According to r2SCAN, Sn2AgCuLa (I-4m2) has a nearest neighbours (Ag–Sn) of 2.68 Å, a nearest neighbours (Cu–Sn) of 2.68 Å and a nearest neighbours (La–Sn) of 3.49 Å.
At the r2SCAN+rVV10 level, Y4PBr6 (Pbam) shows a nearest neighbours (Y–P) of 2.65 Å and a nearest neighbours (Y–Br) of 2.87 Å.
According to r2SCAN, Al6Rh5Co (Immm) has a nearest neighbours (Co–Al) of 2.53 Å and a nearest neighbours (Rh–Al) of 2.55 Å.
According to r2SCAN, Zn4Au5Ag (P4/mmm) has a nearest neighbours (Au–Zn) of 2.69 Å and a nearest neighbours (Ag–Au) of 2.90 Å.
At the r2SCAN+rVV10 level, VLi2RbS4 (Ama2) shows a nearest neighbours (V–S) of 2.12 Å, a nearest neighbours (Li–S) of 2.39 Å and a nearest neighbours (Rb–S) of 3.45 Å.
At the r2SCAN level, Sn6Au3Rh (P2_1/c) shows a nearest neighbours (Rh–Sn) of 2.65 Å and a nearest neighbours (Au–Sn) of 2.75 Å.
According to r2SCAN, VKRb2H6 (Fm-3m) has a nearest neighbours (V–H) of 1.81 Å, a nearest neighbours (K–H) of 2.58 Å and a nearest neighbours (Rb–H) of 3.13 Å.
At the r2SCAN level, BaMg2PtIn (I4mm) shows a nearest neighbours (Mg–Pt) of 2.74 Å, a nearest neighbours (Pt–In) of 2.81 Å and a nearest neighbours (Ba–Pt) of 3.50 Å.